Computed values

According to r²SCAN, Bi12SbO20 (I23) has a plasma frequency of 1.47 eV, a rms Fermi velocity of 2.41 ×10⁵ m/s and a resistivity times mean free path of 58.5 ×10⁻¹⁶ Ω m².
At the r²SCAN level, Mg5AgIn2Ga2 (No. 127) shows a plasma frequency of 5.14 eV, a rms Fermi velocity of 8.18 ×10⁵ m/s, a resistivity times mean free path of 16.4 ×10⁻¹⁶ Ω m², a lowest plasma frequency of 4.49 eV, a highest plasma frequency of 6.23 eV and a resistivity times mean free path along best axis of 11.7 ×10⁻¹⁶ Ω m².
At the r²SCAN level, NaRh2(P2O7)2 (No. 2) shows a plasma frequency of 0.73 eV, a rms Fermi velocity of 0.87 ×10⁵ m/s, a resistivity times mean free path of 88.3 ×10⁻¹⁶ Ω m², a lowest plasma frequency of 0.46 eV, a highest plasma frequency of 0.95 eV and a resistivity times mean free path along best axis of 57.0 ×10⁻¹⁶ Ω m².
At the r²SCAN level, La2PtAuGe4 (Amm2) shows a plasma frequency of 3.36 eV, a rms Fermi velocity of 5.17 ×10⁵ m/s, a resistivity times mean free path of 24.9 ×10⁻¹⁶ Ω m², a lowest plasma frequency of 2.50 eV, a highest plasma frequency of 4.09 eV and a resistivity times mean free path along best axis of 19.0 ×10⁻¹⁶ Ω m².
At the r²SCAN level, Mg5Pd6P (Cmmm) shows a plasma frequency of 4.93 eV, a rms Fermi velocity of 6.23 ×10⁵ m/s, a resistivity times mean free path of 13.4 ×10⁻¹⁶ Ω m², a lowest plasma frequency of 4.65 eV, a highest plasma frequency of 5.11 eV and a resistivity times mean free path along best axis of 12.4 ×10⁻¹⁶ Ω m².
According to r²SCAN, Sc2HfIr5B2 (No. 127) has a plasma frequency of 3.63 eV, a rms Fermi velocity of 6.05 ×10⁵ m/s, a resistivity times mean free path of 23.7 ×10⁻¹⁶ Ω m², a lowest plasma frequency of 0.92 eV, a highest plasma frequency of 6.15 eV and a resistivity times mean free path along best axis of 8.40 ×10⁻¹⁶ Ω m².
At the r²SCAN level, Sr4Ag2Zn (No. 166) shows a plasma frequency of 3.20 eV, a rms Fermi velocity of 4.05 ×10⁵ m/s, a resistivity times mean free path of 21.1 ×10⁻¹⁶ Ω m², a lowest plasma frequency of 3.20 eV, a highest plasma frequency of 3.21 eV and a resistivity times mean free path along best axis of 20.7 ×10⁻¹⁶ Ω m².
According to r²SCAN, Zr2CoIr (No. 38) has a plasma frequency of 3.63 eV, a rms Fermi velocity of 3.61 ×10⁵ m/s, a resistivity times mean free path of 14.4 ×10⁻¹⁶ Ω m², a lowest plasma frequency of 2.61 eV, a highest plasma frequency of 4.09 eV and a resistivity times mean free path along best axis of 11.4 ×10⁻¹⁶ Ω m².
According to r²SCAN, Sr2Al3Si4 (No. 64) has a plasma frequency of 3.46 eV, a rms Fermi velocity of 5.37 ×10⁵ m/s, a resistivity times mean free path of 24.8 ×10⁻¹⁶ Ω m², a lowest plasma frequency of 2.01 eV, a highest plasma frequency of 4.43 eV and a resistivity times mean free path along best axis of 17.0 ×10⁻¹⁶ Ω m².
According to r²SCAN, YScRh (P-62m) has a plasma frequency of 2.72 eV, a rms Fermi velocity of 2.21 ×10⁵ m/s, a resistivity times mean free path of 16.0 ×10⁻¹⁶ Ω m², a lowest plasma frequency of 2.28 eV, a highest plasma frequency of 3.42 eV and a resistivity times mean free path along best axis of 10.3 ×10⁻¹⁶ Ω m².
According to r²SCAN, La12Fe6Bi (Im-3) has a plasma frequency of 1.76 eV, a rms Fermi velocity of 2.05 ×10⁵ m/s, a resistivity times mean free path of 35.9 ×10⁻¹⁶ Ω m² and a spin polarisation of current of 17 %.
According to r²SCAN, NbFe4Pd (No. 216) has a plasma frequency of 2.78 eV, a rms Fermi velocity of 3.36 ×10⁵ m/s, a resistivity times mean free path of 25.7 ×10⁻¹⁶ Ω m² and a spin polarisation of current of 55 %.
According to r²SCAN, CuNi5Te8 (No. 216) has a plasma frequency of 3.43 eV, a rms Fermi velocity of 4.17 ×10⁵ m/s and a resistivity times mean free path of 19.8 ×10⁻¹⁶ Ω m².
At the r²SCAN level, YMg4Pd (No. 51) shows a plasma frequency of 3.86 eV, a rms Fermi velocity of 4.93 ×10⁵ m/s, a resistivity times mean free path of 17.4 ×10⁻¹⁶ Ω m², a lowest plasma frequency of 2.86 eV, a highest plasma frequency of 4.50 eV and a resistivity times mean free path along best axis of 13.4 ×10⁻¹⁶ Ω m².
According to r²SCAN, Y2PdGa2 (No. 12) has a plasma frequency of 2.97 eV, a rms Fermi velocity of 3.78 ×10⁵ m/s, a resistivity times mean free path of 22.8 ×10⁻¹⁶ Ω m², a lowest plasma frequency of 1.70 eV, a highest plasma frequency of 4.01 eV and a resistivity times mean free path along best axis of 13.1 ×10⁻¹⁶ Ω m².
According to r²SCAN, TaPdCu (No. 187) has a plasma frequency of 5.99 eV, a rms Fermi velocity of 5.37 ×10⁵ m/s, a resistivity times mean free path of 8.01 ×10⁻¹⁶ Ω m², a lowest plasma frequency of 5.57 eV, a highest plasma frequency of 6.75 eV and a resistivity times mean free path along best axis of 6.44 ×10⁻¹⁶ Ω m².
At the r²SCAN level, Co2SbAs (Pmma) shows a plasma frequency of 2.95 eV, a rms Fermi velocity of 3.29 ×10⁵ m/s, a resistivity times mean free path of 19.9 ×10⁻¹⁶ Ω m², a lowest plasma frequency of 2.64 eV, a highest plasma frequency of 3.13 eV and a resistivity times mean free path along best axis of 16.9 ×10⁻¹⁶ Ω m².
At the r²SCAN level, Ba4PdIn3 (No. 25) shows a plasma frequency of 1.90 eV, a rms Fermi velocity of 2.47 ×10⁵ m/s, a resistivity times mean free path of 37.8 ×10⁻¹⁶ Ω m², a lowest plasma frequency of 1.44 eV, a highest plasma frequency of 2.16 eV and a resistivity times mean free path along best axis of 30.0 ×10⁻¹⁶ Ω m².
According to r²SCAN, BaPdAg2Ga4 (No. 166) has a plasma frequency of 5.11 eV, a rms Fermi velocity of 7.06 ×10⁵ m/s, a resistivity times mean free path of 14.3 ×10⁻¹⁶ Ω m², a lowest plasma frequency of 2.07 eV, a highest plasma frequency of 6.09 eV and a resistivity times mean free path along best axis of 10.4 ×10⁻¹⁶ Ω m².
At the r²SCAN level, Rh4Ga3Sn (No. 139) shows a plasma frequency of 5.80 eV, a rms Fermi velocity of 7.74 ×10⁵ m/s, a resistivity times mean free path of 12.3 ×10⁻¹⁶ Ω m², a lowest plasma frequency of 5.04 eV, a highest plasma frequency of 7.09 eV and a resistivity times mean free path along best axis of 8.29 ×10⁻¹⁶ Ω m².
At the r²SCAN level, Y2Ru2In3 (No. 12) shows a plasma frequency of 3.28 eV, a rms Fermi velocity of 3.99 ×10⁵ m/s, a resistivity times mean free path of 19.7 ×10⁻¹⁶ Ω m², a lowest plasma frequency of 2.84 eV, a highest plasma frequency of 3.69 eV and a resistivity times mean free path along best axis of 16.5 ×10⁻¹⁶ Ω m².
At the r²SCAN+rVV10 level, La6CoTe2 (No. 189) shows a plasma frequency of 1.52 eV, a rms Fermi velocity of 1.90 ×10⁵ m/s, a resistivity times mean free path of 45.0 ×10⁻¹⁶ Ω m², a lowest plasma frequency of 1.13 eV, a highest plasma frequency of 2.09 eV and a resistivity times mean free path along best axis of 26.4 ×10⁻¹⁶ Ω m².
At the r²SCAN+rVV10 level, Ba8NiAg2 (No. 12) shows a plasma frequency of 1.33 eV, a rms Fermi velocity of 2.24 ×10⁵ m/s, a resistivity times mean free path of 67.2 ×10⁻¹⁶ Ω m², a lowest plasma frequency of 1.27 eV, a highest plasma frequency of 1.36 eV and a resistivity times mean free path along best axis of 63.9 ×10⁻¹⁶ Ω m².
According to r²SCAN, Mn2Pd2Au (No. 12) has a plasma frequency of 4.12 eV, a rms Fermi velocity of 5.67 ×10⁵ m/s, a resistivity times mean free path of 17.4 ×10⁻¹⁶ Ω m², a lowest plasma frequency of 3.23 eV, a highest plasma frequency of 5.10 eV and a resistivity times mean free path along best axis of 11.7 ×10⁻¹⁶ Ω m².